DFT results

orthorhombic CaNb2O4(010)/tetragonal CuAlS2(101) was studied in r2SCAN+rVV10 with HSE06 band edges, where its valence band offset ΔEv (positive if lower in CuAlS2) equals 2.01 eV and its conduction band offset ΔEc (positive if lower in CuAlS2) equals 0.964 eV.
Within r2SCAN+rVV10 with HSE06 band edges, I-4 BAsO4(100) on I4/mmm Ca4P2O(001) is found to have a valence band offset ΔEv (positive if lower in Ca4P2O) of -6.04 eV and a conduction band offset ΔEc (positive if lower in Ca4P2O) of -1.34 eV.
cubic ScPtSb(110)/tetragonal Si3Ge(112) [diamond structure (110)] was studied in r2SCAN+rVV10 with HSE06 band edges, where its valence band offset ΔEv (positive if lower in Si3Ge) equals 0.480 eV and its conduction band offset ΔEc (positive if lower in Si3Ge) equals 0.432 eV.
Within r2SCAN+rVV10 with HSE06 band edges, tetragonal SnO2(110)/antifluorite Mg2Si(110) is found to have a valence band offset ΔEv (positive if lower in Mg2Si) of -3.52 eV and a conduction band offset ΔEc (positive if lower in Mg2Si) of -1.20 eV.
tetragonal CdZnTe2(100) [zincblende (110)]/tetragonal Ca4Sb2O(001) was studied in r2SCAN+rVV10 with HSE06 band edges, where its valence band offset ΔEv (positive if lower in Ca4Sb2O) equals -0.471 eV and its conduction band offset ΔEc (positive if lower in Ca4Sb2O) equals -0.306 eV.
I4/mmm Ca4P2O(001) on P63mc AlN(10-10) was studied in r2SCAN+rVV10 with HSE06 band edges, where its valence band offset ΔEv (positive if lower in AlN) equals 1.69 eV and its conduction band offset ΔEc (positive if lower in AlN) equals -1.91 eV.
Pnma MoO3(100) on F-43m ZnTe(100) was studied in r2SCAN+rVV10 with HSE06 band edges, where its valence band offset ΔEv (positive if lower in ZnTe) equals -2.87 eV and its conduction band offset ΔEc (positive if lower in ZnTe) equals -1.70 eV.
Within r2SCAN+rVV10 with HSE06 band edges, orthorhombic Rh2O3(100)/tetragonal SnO(001) is found to have a valence band offset ΔEv (positive if lower in SnO) of -0.188 eV and a conduction band offset ΔEc (positive if lower in SnO) of 2.13 eV.
orthorhombic BaTiO3(100)/cubic Mg3NF3(100) was studied in r2SCAN+rVV10 with HSE06 band edges, where its valence band offset ΔEv (positive if lower in Mg3NF3) equals 0.0344 eV and its conduction band offset ΔEc (positive if lower in Mg3NF3) equals -1.93 eV.
R-3m Bi2Te3(0001) on P63/mmc K3P(10-10) was studied in r2SCAN+rVV10 with HSE06 band edges, where its valence band offset ΔEv (positive if lower in K3P) equals -0.658 eV and its conduction band offset ΔEc (positive if lower in K3P) equals -1.27 eV.
Within r2SCAN+rVV10 with HSE06 band edges, hexagonal Ba4Ta2O9(0001)/tetragonal CuInSe2(103) is found to have a valence band offset ΔEv (positive if lower in CuInSe2) of -1.64 eV and a conduction band offset ΔEc (positive if lower in CuInSe2) of 3.22 eV.
Within r2SCAN+rVV10 with HSE06 band edges, monoclinic Li3TaO4(001)/cubic RbMnF3(100) is found to have a valence band offset ΔEv (positive if lower in RbMnF3) of -0.930 eV and a conduction band offset ΔEc (positive if lower in RbMnF3) of -0.259 eV.
Within r2SCAN+rVV10 with HSE06 band edges, orthorhombic OsAs2(101)/cubic InAs(100) is found to have a valence band offset ΔEv (positive if lower in InAs) of 0.205 eV and a conduction band offset ΔEc (positive if lower in InAs) of 1.17 eV.
cubic GeTe(100)/cubic CaO(100) was studied in r2SCAN+rVV10 with HSE06 band edges, where its valence band offset ΔEv (positive if lower in CaO) equals 2.42 eV and its conduction band offset ΔEc (positive if lower in CaO) equals -2.61 eV.
hexagonal WSe2(0001)/tetragonal TlInSe2(110) was studied in r2SCAN+rVV10 with HSE06 band edges, where its valence band offset ΔEv (positive if lower in TlInSe2) equals -0.507 eV and its conduction band offset ΔEc (positive if lower in TlInSe2) equals -0.0401 eV.
Within r2SCAN+rVV10 with HSE06 band edges, monoclinic SrBi2O4(100)/zinc-blende ZnTe(110) is found to have a valence band offset ΔEv (positive if lower in ZnTe) of -2.07 eV and a conduction band offset ΔEc (positive if lower in ZnTe) of -0.569 eV.